Simulation summary

palladium (Pd) (I4/mmm)
functional: revPBE
remark: doubtful: it includes the strain energy of another functional's geometry
energy relative to hcp: 9.25 meV atom⁻¹

hcp cobalt, started as P-3m1
functional: RPBE
remark: doubtful: it includes the strain energy of another functional's geometry
energy relative to hcp: -0.030 meV atom⁻¹

titanium (Ti) (Im-3m)
functional: WC
remark: doubtful: it includes the strain energy of another functional's geometry
energy relative to hcp: 103.8 meV atom⁻¹